A self-trapped hole (STH) in ordered CuInTe0.5S1.5 (C2, #5) was studied in DFT (r2SCAN) (remark: no self-trapped carrier was found), where its energy gain upon self-trapping equals 0.00 eV.
An electron trapped by its own lattice distortion in Ba4Zr3O10 (I4/mmm, #139) was studied in DFT (r2SCAN) (remark: no self-trapped carrier was found), where its energy gain upon self-trapping equals 0.00 eV.
Within r²SCAN+rVV10, a self-trapped hole (STH) in HgCd2S3 (Cc, #9) (remark: no self-trapped carrier was found) is found to have an energy gain upon self-trapping of 0.00 eV.
A self-trapped hole (STH) in Ba2Sc2(B2O5)(BO3)2 (C2/c, #15) was studied in DFT (r2SCAN), where its energy gain upon self-trapping equals 0.71 eV, its trap level above the valence band edge equals 2.04 eV, its lattice distortion energy equals 1.33 eV and its hopping barrier equals 0.31 eV.
Within DFT (r2SCAN), a self-trapped hole in Ca2HfZrO6 (P21/c) is found to have an energy gain upon self-trapping of 0.66 eV, a trap level above the valence band edge of 1.90 eV, a lattice distortion energy of 1.24 eV and a hopping barrier of 0.27 eV.
Within DFT (r2SCAN), an electron trapped by its own lattice distortion in modified spinel Mg2SiO4 (remark: no self-trapped carrier was found) is found to have an energy gain upon self-trapping of 0.00 eV.
Within DFT (r2SCAN), a self-trapped hole (STH) in ordered AgGaSe1.5S0.5 (C2, #5) (remark: no self-trapped carrier was found) is found to have an energy gain upon self-trapping of 0.00 eV.
A self-trapped hole (STH) in Fr2ZrW3O12 (C2, #5) was studied in DFT (r2SCAN), where its energy gain upon self-trapping equals 0.79 eV, its trap level above the valence band edge equals 2.52 eV, its lattice distortion energy equals 1.73 eV and its hopping barrier equals 0.47 eV.
An electron trapped by its own lattice distortion in SrSi7N10 (Pc, #7) was studied in DFT (r2SCAN) (remark: the carrier may be free), where its energy gain upon self-trapping equals 0.70 eV, its level position below the CBM equals 2.73 eV and its lattice distortion energy equals 2.03 eV.
An electron trapped by its own lattice distortion in Na14Cd2O9 (P-3, #147) was studied in DFT (r2SCAN) (remark: no self-trapped carrier was found), where its energy gain upon self-trapping equals 0.00 eV.
An electron trapped by its own lattice distortion in ZrOTe (P4/nmm, #129) was studied in r²SCAN+rVV10 (remark: no self-trapped carrier was found), where its energy gain upon self-trapping equals 0.00 eV.
A self-trapped hole (STH) in c-Si was studied in DFT (r2SCAN) (remark: no self-trapped carrier was found), where its energy gain upon self-trapping equals 0.00 eV.
Within DFT (r2SCAN), a self-trapped hole in SrAl2O4 (P21) is found to have an energy gain upon self-trapping of 1.03 eV, a trap level above the valence band edge of 2.50 eV, a lattice distortion energy of 1.47 eV and a hopping barrier of 0.50 eV.
An electron trapped by its own lattice distortion in BaAl2Te4 (P4/nbm, #125) was studied in r²SCAN+rVV10 (remark: no self-trapped carrier was found), where its energy gain upon self-trapping equals 0.00 eV.
Within DFT (r2SCAN), a self-trapped hole (STH) in SrTiSiO5 (C2/c, #15) is found to have an energy gain upon self-trapping of 0.89 eV, a trap level above the valence band edge of 2.21 eV, a lattice distortion energy of 1.32 eV and a hopping barrier of 0.38 eV.
Within DFT (r2SCAN), an electron trapped by its own lattice distortion in Bi2Si3O9 (P6_3/m, #176) is found to have an energy gain upon self-trapping of 0.46 eV, a level position below the CBM of 1.81 eV and a lattice distortion energy of 1.35 eV.
Within r²SCAN+rVV10, a self-trapped hole (STH) in ordered Ga0.25Al0.75Sb (P-43m, #215) (remark: no self-trapped carrier was found) is found to have an energy gain upon self-trapping of 0.00 eV.
A self-trapped hole in wurtzite ZnSe (P63mc) was studied in DFT (r2SCAN) (remark: no self-trapped carrier was found), where its energy gain upon self-trapping equals 0.00 eV.
Within DFT (r2SCAN), an electron trapped by its own lattice distortion in chalcopyrite BeGeAs2 (remark: no self-trapped carrier was found) is found to have an energy gain upon self-trapping of 0.00 eV.
A self-trapped electron in CdZn2S3 (Cc) was studied in DFT (r2SCAN) (remark: no self-trapped carrier was found), where its energy gain upon self-trapping equals 0.00 eV.
An electron trapped by its own lattice distortion in YGaS3 (Ama2, #40) was studied in r²SCAN+rVV10 (remark: no self-trapped carrier was found), where its energy gain upon self-trapping equals 0.00 eV.
Within DFT (r2SCAN), a self-trapped hole (STH) in spinel MgIn2S4 is found to have an energy gain upon self-trapping of 0.09 eV, a trap level above the valence band edge of 0.41 eV and a lattice distortion energy of 0.32 eV.
A self-trapped hole in Ag2Al2Te3Se (C2) was studied in r²SCAN+rVV10 (remark: no self-trapped carrier was found), where its energy gain upon self-trapping equals 0.00 eV.
An electron trapped by its own lattice distortion in ordered In0.25Ga0.75N (P3m1, #156) was studied in DFT (r2SCAN) (remark: no self-trapped carrier was found), where its energy gain upon self-trapping equals 0.00 eV.